Computed values

4H-SiC [P63mc], Al on Si's site, on the 2b site with 4 C neighbours at a mean 1.89 Å / r²SCAN / nearest-neighbour Al–C distance, charge state 0: 1.91 Å / aluminum displacement from the lattice site in the 0 charge state: 0.19 Å